Computed values

formula & space group & system & functional & remark & result \\
\hline
Ru-Pt-Pd compound RuPt4Pd & #123 & - & DFT (r2SCAN) & - & density of states within about 0.4 eV of the Fermi energy 1.249 states/eV per atom; GH 92.81 GPa; isotropic Young's modulus in the Voigt–Reuss–Hill (VRH) scheme 249.3 GPa; elastic modulus C11 419.1 GPa; elastic modulus C12 174.8 GPa; elastic modulus C13 211.7 GPa \\
VW2B2 (vanadium tungsten boride) & #127 & point defect Ti_V, 1 in 6 & optB88-vdW & - & density of states within about 0.4 eV of the Fermi energy 0.451 states/eV per atom \\
MnFeCu2Te4 (manganese iron copper telluride) & #111 & - & DFT-PBEsol & not the ground state & density of states within about 0.4 eV of the Fermi energy 0.729 states/eV per atom; degree of spin polarisation around EF -2.46 %; maximum atom-resolved spin moment 3.090 μ_B; E_MCA (positive: easy axis, negative: easy plane) 0.385 meV per atom; magnetocrystalline anisotropy energy per unit volume (positive values favor an easy axis) 2.720 MJ/m³; μ_orb of the most magnetic element 0.058 μ_B \\
Ag-Zn-Al compound Ag9ZnAl2 & #123 & point defect Pd_Ag (site 3 of 4), 1 in 18 & r2SCAN+SOC & - & density of states within about 0.4 eV of the Fermi energy 0.298 states/eV per atom \\